Simulation summary

Crystal, Space group, Case, Functional, Remark, Result
a-In–Ga–Zn–O with cation ratio In:Ga:Zn = 10:1:1, -, "In atom (bonded to 6 O at 2.07 to 2.56 Å), no defects, quench #5", r²SCAN with semicore states, "such values missed their lab check, which had only other elements; a learned potential made the glass", quadrupole coupling C_Q of ¹¹⁵In -209 MHz
rutile (titanium dioxide), -, "Pt dopant on a Ti site, spin-polarized, total moment 2 μB at charge state +2 and 1 μB at charge state +1", DD-r²SCAN + one-dimensional multiphonon theory with HSE06 coupling, "the spin is unsure; depends on the cell's size; the host also self-traps holes; such values missed their lab check badly, and real capture can be far faster", direct multiphonon capture cross-section at 300 K (hole capture at charge +1) 2.6e-15 cm²
3C-silicon carbide, -, "C vacancy neighboring a P dopant on a Si site, 3C polytype, charge +2, spin 1/2, about C3v symmetry, nucleus: Si with 4 C at 1.88 to 1.89 Å, 4.43 Å from the atom with the most spin, mean of 3 alike", HSE06, the isotropic part lacks core polarization, isotropic ²⁹Si hyperfine coupling a -5.52 MHz; axial ²⁹Si hyperfine coupling b (A∥ = a + 2b) -0.45 MHz
gaseous SiFCl3, -, name: trichlorofluorosilane, binary-encounter-Bethe (BEB) theory on G0W0 levels//ωB97X-D3(BJ), not checked against measurements, total electron-impact ionization cross section at 200 eV 9.98 Å²; total electron-impact ionization cross section at 500 eV 5.88 Å²; total electron-impact ionization cross section at 1000 eV 3.56 Å²
Al(CH₃)₃ adsorbed on Al-terminated D023-ZrAl₃(110), -, -, RPBE//rev-vdW-DF2, "the same calculation in rev-vdW-DF2 missed its lab check; some starts fell apart, so it may be short-lived", "adsorption energy (negative if bound) -0.35 eV; formation energy (against Al(s), CH4(g) and H2(g)) 1.75 eV"
adsorbate-free Pd(111) surface, -, "ordered monolayer of the thiol C8H18S (R-SH → RS* + ½ H2, R = octyl), coverage 3.81 molecules nm⁻², 1 per surface cell", rev-vdW-DF2, this kind of calculation missed its lab check; r2SCAN+rVV10's magnetism here may be an artefact; such tilts were far too large, tilt of the tails from the surface normal 48 degrees
H interstitial near the HfO₂/GaAs(110) interface, -, "1.7 Å into the amorphous HfO2 from interface 2, the lower (110) face of GaAs against HfO2, bonded to 1 O at charge +1, bonded to 1 Ga + 1 Hf at charge -1", TASK, "one site in one model; one charge is only metastable; the H stays a proton, with its electrons on the stack's own atoms; the same calculation in HSE06 missed its lab check", transition level above valence band of GaAs (+1/0) 1.65 eV
"Si(100)-(2×1), with one H on each dimer atom", -, "etch step (*Si)2(*SiH)SiH + H2O2(g) → (*Si)(*SiH)SiH(OH) + *Si(OH) (H2O2 breaking the Si-Si back bond; doped with P; P in place of a subsurface Si, two bonds from the site), 1.18 nm² cell", RPBE//r²SCAN+rVV10, "not checked against measurements; a state is metallic, and so sensitive to the k-mesh", adsorption energy before reaction (negative if bound) 0.16 eV
the gas-phase dissociative electron attachment e⁻ + La(OH)(OiPr)2 → La(OiPr)2 + OH⁻, -, -, PBE0-D3(BJ)//ωB97X-D3(BJ), not checked against measurements, thermochemical threshold energy at 0 K 3.35 eV
(110)-oriented α-PdCl₂, -, "reaction Pd(THF)* + THF(g) → Pd(THF)2* at a top Pd atom (originally bonded to 4 Cl), surface area of 1.55 nm² per cell", r²SCAN+rVV10, not checked against measurements; a state may be metastable, reaction energy of the ligand's uptake -0.70 eV
OH-terminated amorphous SiO₂ (4.1 OH/nm²), -, "reaction O-H* + O-Sb(NMe2)2* → (O)2Sb(NMe2)* + HNMe2 (later ligand exchange; following O-H* + Sb(NMe2)3 → O-Sb(NMe2)2* + HNMe2; the grafted Sb is bonded to one O of the surface), A = 1.45 nm² per surface cell", r²SCAN+rVV10, one patch of a glass that a learned potential made, zero-point correction to the activation barrier -0.07 eV
diamond-cubic germanium, #227, "Sb substitutional neighboring a C substitutional, at the measured lattice, charge +1, C3v symmetry, local vibrational mode: the highest of 2, 2-fold degenerate", r2SCAN, -, share of the mode's kinetic energy (on the defect's C) 0.94
monoclinic zirconium dioxide, #14, "Hf dopant on a Zr site neighboring a Ga dopant on a Zr site, charge 0, spin 1/2, about C1 symmetry, nucleus: Zr with 7 O at 2.05 to 2.29 Å, 2.29 Å from the atom with the most spin", HSE06, "a lower, rearranged state exists; the isotropic part is numerically unsure by about 3 MHz; the isotropic part lacks core polarization", principal ⁹¹Zr hyperfine value (smallest in size) 8.11 MHz; principal ⁹¹Zr hyperfine value (middle in size) 8.73 MHz; principal ⁹¹Zr hyperfine value (largest in size) 10.2 MHz
CuAu-I ordered In₀.₅Ga₀.₅As, -, "Si dopant on a Ga site, In and Ga in alternate (001) planes (the real alloy is mostly random), charge +1, D2d symmetry, atom: the defect's Si, with 4 As as neighbours", r2SCAN, -, "on-site force constant (stiffest axis, with all other atoms held) 11.0 eV/Å²; on-site force constant (middle axis, with all other atoms held) 10.9 eV/Å²; on-site force constant (softest axis, with all other atoms held) 10.5 eV/Å²"
Al on Si's site with added H near the interface of SiO2 on the polar faces of 4H-SiC, -, "3.2 Å into the 4H-SiC from interface 1, the Si face, (0001), of 4H-SiC against SiO2", HISS, one site in one model; not checked against measurements, binding energy (positive if bound) relative to a free H atom (charge 0 before and after) 3.27 eV; binding energy (positive if bound) relative to a free H atom (Fermi level at the VBM of 4H-SiC) 3.27 eV; binding energy (positive if bound) relative to a free H atom (Fermi level at mid-gap of 4H-SiC) 1.64 eV; binding energy (positive if bound) relative to a free H atom (Fermi level at the CBM of 4H-SiC) -0.19 eV
a-In–Ga–Zn–O with cation ratio In:Ga:Zn = 1:1:4, -, "O atom (bonded to 2 In and 2 Zn; 3.29 Å from the defect) at an O vacancy with one H 4.2 Å away (charge -1; as H on metal; the missing O was bonded to 1 In and 3 Zn; the metals nearest to the vacant site are Ga at 1.5 Å, In at 1.8 Å, Zn at 2.5 Å, Zn at 2.6 Å and Zn at 3.3 Å)", r2SCAN, "not checked against measurements; a learned potential made the glass; metals trap two of the electrons, and in HSE06 such forms are almost never as stable as charge +1; without the cell's charged background, about 0.2 eV higher per unit of positive charge; with the core hole its sign may differ", initial-state O 1s binding-energy shift (relative to its element's mean in the defect-free film) -0.12 eV; initial-state O 1s binding-energy shift (relative to the same atom without the defect) -0.15 eV
amorphous In2O3, -, "O atom (bonded to 3 In; 3.27 Å from the defect) (the higher in coupling of 2 such) at interstitial H (charge -1; as a hydroxyl; nearest metals In at 2.7 Å, In at 2.8 Å, In at 2.9 Å, In at 3.2 Å and In at 3.7 Å)", r2SCAN, "such values missed their lab check; a learned potential made the glass; metals trap two of the electrons, and in HSE06 such forms are almost never as stable as charge +1", quadrupole coupling C_Q of ¹⁷O 6.24 MHz; field-gradient asymmetry η 0.13
the Ir adatom on fcc Ir(210), -, "in a larger cell of 180 sites, ideal cut", RPBE, the same calculation in r2SCAN missed its lab check; this ideal face wouldn't be stable in equilibrium, migration barrier (along [001]) 1.30 eV; migration barrier (across [001]) 1.55 eV
breakdown of SiCl₂N(CH₃)₂ already adsorbed on Si/Ti-terminated Ti₅Si₃(0001) into N(CH₃)₂* and SiCl₂*, -, -, r²SCAN+rVV10//rev-vdW-DF2, "not checked against measurements; run without spin, with rev-vdW-DF2's change with spin added; the program warned about an electronic state", reaction energy (each species adsorbed separately) -0.19 eV
amorphous In-Ga-Zn oxide (In:Ga:Zn = 2:3:1), -, "O atom (bonded to 1 In and 2 Ga at 1.85 to 2.16 Å), defect-free, quenched sample 7", r²SCAN with semicore states, such values missed their lab check; a learned potential made the glass, quadrupole coupling C_Q of ¹⁷O 5.43 MHz
HF₂⁻-mediated Si–O bond scission in the SiO₂ model cluster Si(OSiH₃)F₂-OSiH₃ in water, -, "6 additional explicit waters, etchant concentration 1 mol/L, associative mechanism, alternative to the lowest-energy path located", ωB97M-V/C-PCM//B3LYP-D4, this method missed its lab check, Gibbs energy barrier at 25 °C (largest rise from the reactants or any minimum reached first) 39.1 kJ/mol
polar orthorhombic hafnia, #29, "Lu dopant on a Hf site, charge 0, spin 1/2, about C1 symmetry, nucleus: Hf with 7 O at 2.09 to 2.22 Å, 2.12 Å from the atom with the most spin", r²SCAN on HSE06 geometries, "a lower, rearranged state exists; the defect's images may have set the spin's place; the electron may be partly the host's own; the isotropic part lacks core polarization", isotropic ¹⁷⁷Hf hyperfine coupling a -15.1 MHz; axial ¹⁷⁷Hf hyperfine coupling b (A∥ = a + 2b) -0.41 MHz
CuAu-ordered Ga₀.₅Al₀.₅As, -, "I dopant on an As site, ordered compound, μi set to the pure elements", HSE06, not checked against measurements, formation energy with Fermi level in mid gap 1.87 eV; most stable charge with Fermi level in mid gap 2 e; formation energy with Fermi level at valence band top (charge +2) 0.03 eV; formation energy with Fermi level at valence band top (charge 0) 2.94 eV
"Mo(110), with half a layer of O in threefold hollows (2×1)", -, "Hf atom (in C12H27HfO3; bonded to 3 O, and to 2 O of the surface) of reacted Hf(OtBu)4 (split into C12H27HfO3 (on O) and C4H9O (on Mo)), coverage 0.55 per nm²", PBEsol ΔSCF on r²SCAN+rVV10 geometries, "its lab check passed, but had no case like this; its calibration, in a metal, may not carry over; other products may be lower; less sure for a transition metal in a compound", "core-level Hf 4f7/2 binding energy (from the Fermi level, calibrated to one measured line) 15.62 eV"
formation of cyclo[CCCHCHCH]* and H* from cyclo[CCHCHCHCH]* on the Sc/Si-terminated ScSi(010) slab (bulk axes c < a < b), -, -, RPBE//rev-vdW-DF2, not checked against measurements, reaction energy (each species adsorbed separately) 0.40 eV
reaction Rh(acac)(cod)* → Rh(CH3C(O)CHC(CH2)O)(cod)* + H* on Rh(211) precovered with 7.3 CO per nm², -, "1.78 nm² cell, acac: acetylacetonate, cod: 1,5-cyclooctadiene", harmonic transition-state theory on RPBE//rev-vdW-DF2, "the barrier may be too high, as the path starts above the reactants' lowest state; may be too fast, as any rise to the separated fragments isn't counted; the reactant is unbound in this method, so this means little", log10 of the forward rate constant in s⁻¹ (200 °C) -1.8; log10 of the forward rate constant in s⁻¹ (300 °C) 0.6; log10 of the forward rate constant in s⁻¹ (400 °C) 2.3
near-interface V_O–H defect in the a-SiO₂/β-Ga₂O₃(2̄01) stack, -, distance into β-Ga₂O₃ from interface 1: 1.0 Å, HSE06, one site in one model; one charge is only metastable; this method missed its lab check, transition level above valence band of β-Ga2O3 (0/-1) 4.34 eV
"vacancy-compensated Sc-doped HfO₂ (monoclinic, P21/c) with 6.25% Sc on cation sites and 1.56% vacancies on O sites", -, "coherent with the (001) plane of the polar phase at +2% biaxial strain, in its own most stable orientation, one SQS supercell (Hf₃₀Sc₂O₆₃)", LDA, not checked against measurements, energy relative to the polar Pca21 film -82.7 meV per formula unit
"Ru/o-HfO₂/Ru stack in short circuit ((111)-oriented Pca2_1 film, (0001)-oriented metal)", -, "6 cation planes thick, hcp Ru strained to fit the film, abrupt single-domain model, polarization counted from cubic fluorite, with 1/2 O removed and 1/2 N added for each outermost cation at its top interface, at the top electrode", PBEsol on r²SCAN+rVV10 geometries, the same calculation in r2SCAN+rVV10 missed its lab check; includes any change in the interface's bonding, change in the electron barrier on polarization switching (pointing away from the electrode minus toward it) 0.10 eV
h-boron nitride, #194, "Si dopant on a B site neighboring an Al dopant on a B site, at the measured lattice, charge 0, spin 1/2, about C1 symmetry, nucleus: N with 2 B at 1.42 to 1.44 Å and 1 Si at 1.70 Å, 1.7 Å from the atom with the most spin", r²SCAN on HSE06 geometries, -, quadrupole coupling eQVzz/h of ¹⁴N -1.03 MHz; net spin on the atom (in its Voronoi cell) 0.051 electrons
clean Cu₂O(111) surface, -, "surface Cu atom (bonded to H and O; 1.0 Å below the adsorbate-free surface's top heavy atom; one of 2 alike) beside reacted SiH4 (split into SiH3 (on Cu and O) and H (on Cu)), at a coverage of 0.81/nm²", HSE06 ΔSCF on r²SCAN+rVV10 geometries, "its lab check passed, but had no case like this; another termination may be more stable; the surface is metastable, as it has a lower form; includes a rearrangement of the slab; its calibration, in a metal, may not carry over; other products may be lower; less sure for a transition metal in a compound", "core-level Cu 2p3/2 binding energy (from the vacuum level of the adsorbate-free surface, calibrated to one measured line) 937.94 eV"
(1̄11) surface of HfF₄, -, "reaction Hf(C2H5)* + F* + Zn(C2H5)2(g) → Hf(C2H5)2* + ZnF(C2H5)(g) at a top Hf atom (originally bonded to 6 F), surface area of 1.78 nm² per cell", HSE06-D3(BJ)//r²SCAN+rVV10, not checked against measurements, reaction energy of the ligand's uptake 1.10 eV